layered hexagonal (held flat) AlN with Y on 25% of the cation sites, with the dopants filling adjacent basal planes in turn, stress-free, Al36Y12N48 cell / r2SCAN+rVV10 (remark: the same calculation in HSE06 missed its lab check) / calculated bandgap energy (counting any defect levels): 1.83 eV
antipolar orthorhombic (Pbca) Hf0.5Zr0.5O2 with Ca on 6.25% of the cation sites and compensating vacancies on 3.12% of the O sites, clamped to the polar phase's (111) plane at -2% biaxial strain, in its own lowest orientation, one quasi-random Hf15Zr15Ca2O62 cell / HSE06 on r2SCAN+rVV10 geometries (remark: not checked against measurements) / calculated bandgap energy (counting any defect levels): 5.49 eV
monoclinic (P21/c) ZrO$_{2}$ with Sc on 6.25% of cation sites and Cl on 3.12% of anion sites, stress-free, Zr$_{30}$Sc$_{2}$O$_{62}$Cl$_{2}$ SQS supercell, one configuration / LDA (remark: not checked against measurements) / calculated bandgap energy (counting any defect levels): 3.60 eV
SrZrO$_{3}$ perovskite with 2 Gd on Sr sites and 1 strontium vacancy per 8 f.u., cell relaxed to zero stress, most favorable configuration found, in space group Pm / DD-PBE0 on r2SCAN+rVV10 geometries (remark: not checked against measurements; 4f levels left out) / calculated bandgap energy: 5.86 eV
Sc,H-codoped polar orthorhombic ZrO$_{2}$ (Pca2₁) with Sc on 3.12% of cation sites and H on 1.56% of anion sites, stress-free, Zr$_{31}$ScO$_{63}$H SQS supercell, one configuration / r2SCAN+rVV10 (remark: not checked against measurements) / calculated bandgap energy (counting any defect levels): 4.37 eV
bilayer of boron phosphide on WSSe (S-W-Se from the bottom) in AbA Cb stacking, sites labeled bottom to top, uppercase for anions and lowercase for cations, strained to the same lattice parameter / rev-vdW-DF2 with spin-orbit coupling (remark: not checked against measurements) / calculated bandgap energy: 0.38 eV
antipolar Pbca phase of Hf$_{0.5}$Zr$_{0.5}$O$_{2}$ with Y and P substituted on 6.25% and 6.25% of the cation sites, respectively, stress-free, Hf$_{14}$Zr$_{14}$Y$_{2}$P$_{2}$O$_{64}$ SQS supercell, one configuration / HSE06 on r2SCAN+rVV10 geometries (remark: not checked against measurements) / calculated bandgap energy (counting any defect levels): 5.14 eV
polar orthorhombic (Pca21) HfO2 with Ba on 6.25% of the cation sites and compensating vacancies on 3.12% of the O sites, (001) film at -2% biaxial strain, one quasi-random Hf30Ba2O62 cell / LDA (remark: not checked against measurements) / calculated bandgap energy (counting any defect levels): 3.82 eV
0°-aligned MgBr$_{2}$ bilayer with AbC-BcA stacking order, anion positions in capital letters, lowest atomic plane first / HSE06 on r2SCAN+rVV10 geometries (remark: not checked against measurements) / calculated bandgap energy: 5.92 eV
anatase TiO$_{2}$/SiO$_{2}$ (100) superlattice, 3 and 1 cation planes in turn, stress-free, space group Pmma / DD-PBE0 on r2SCAN+rVV10 geometries (remark: not checked against measurements) / calculated bandgap energy: 3.39 eV
h-BN-like AlN with 4.17% Fe substitution on the cation sublattice, layers constrained to be planar, stress-free, Al$_{46}$Fe$_{2}$N$_{48}$ SQS supercell, one configuration / HSE06 on r2SCAN+rVV10 geometries (remark: this method missed its lab check) / calculated bandgap energy (counting any defect levels): 2.70 eV
bilayer of α-In2Se3-type Al2Te3 (fourfold side down) in AbBcA CbBaC stacking, anion positions in capital letters, lowest atomic plane first / HSE06 on r2SCAN+rVV10 geometries (remark: not checked against measurements; rough, as the gap is nearly or fully closed) / calculated bandgap energy: 0.06 eV
HfO$_{2}$:(Y,V) in the polar Pca2₁ phase, on 6.25% and 6.25% of cation sites respectively, σ = 0, Hf$_{28}$Y$_{2}$V$_{2}$O$_{64}$ SQS (one configuration), lowest path found for P reversal of 32 f.u., no constraint on the path / HSE06 on r2SCAN+rVV10 geometries (remark: the saddle is unconfirmed) / calculated bandgap energy (at the transition state): 3.56 eV
rock salt ZnO with Mn on 16.7% of the cation sites, stress-free, one quasi-random Zn40Mn8O48 cell / PBEsol (remark: the same calculation in HSE06 missed its lab check; a structure has almost no gap, so the k-mesh may be too coarse) / calculated bandgap energy (counting any defect levels): 0.00 eV
non-polar Pbcn phase of Hf$_{0.75}$Zr$_{0.25}$O$_{2}$ with 12.5% of the cations replaced by Sc and 3.12% of the O sites vacant for charge compensation, stress-free, Hf$_{21}$Zr$_{7}$Sc$_{4}$O$_{62}$ SQS supercell, one configuration / PBEsol (remark: not checked against measurements) / calculated bandgap energy (counting any defect levels): 3.92 eV
planar-constrained hexagonal h-Al$_{0.67}$Sc$_{0.33}$N with 4.17% of the cations replaced by Mg and 4.17% by Hf, stress-free, Al$_{28}$Sc$_{16}$Hf$_{2}$Mg$_{2}$N$_{48}$ SQS supercell, one configuration / r2SCAN (remark: the same calculation in HSE06 missed its lab check) / calculated bandgap energy (counting any defect levels): 1.78 eV